Simulation summary

1. IrNi$_5$Cu$_2$Al$_8$ (Cmmm, No. 65), +2% biaxial strain in the (001) plane: SevenNet-l3i5 (machine-learned potential) E(ε) − E(0) 6.707 meV/atom, average of the two in-plane principal stresses (tension taken as positive) 4.103 GPa
2. ordered Mg$_{0.25}$Zn$_{0.75}$S (P3m1, No. 156), -0.75% biaxial strain in the (0001) plane: PBEsol atomic volume 20 Å³ per atom